Within r2SCAN-D4/SMD//B3LYP-D4, Sc–O bond cleavage in Sc(OH)F(H<sub>2</sub>O)-OSc(OH)<sub>2</sub>(H<sub>2</sub>O) (a cluster model of Sc<sub>2</sub>O<sub>3</sub>) by OH⁻ in aqueous solution (1 M etchant, +3 explicit H2O, hydrolytic cleavage) (remark: this method missed its lab check; includes the metal's uptake of water; the metal may hold too few waters; forms with a further bridge, which can be much lower, were left out) is found to have a reactant-complex free energy at 25 °C, referenced to the free reactants of -93.6 kJ mol⁻¹, a ΔG<sub>TS</sub> relative to the free reactants for Sc–O bond scission at 25 °C of -55.6 kJ mol⁻¹ and a Gibbs free energy change from the separated reactants to the product complex at 25 °C of -61.8 kJ mol⁻¹.

the cleavage of the Si–N bond of the silicon nitride cluster model SiH(OH)<sub>2</sub>-NHSiH<sub>3</sub> by H<sub>3</sub>PO<sub>4</sub> in aqueous solution (1 M etchant, 3 more waters treated explicitly, associative channel) was studied in ωB97M-V/C-PCM//B3LYP-D4 (remark: this method missed its lab check), where its reactant-complex free energy at 25 °C, referenced to the free reactants equals 28.0 kJ mol⁻¹, its first transition-state free energy with respect to infinitely separated reactants (silicon–oxygen bond formation and hydrogen transfer, 25 °C) equals 49.8 kJ mol⁻¹, its Gibbs free energy of the intermediate (adduct) relative to the separated reactants at 25 °C equals -0.6 kJ mol⁻¹, its Gibbs free energy change ΔG on going from the separated reactants to the second TS (Si–N scission) at 25 °C equals 4.0 kJ mol⁻¹ and its Gibbs free energy change from the separated reactants to the product complex at 25 °C equals -38.8 kJ mol⁻¹.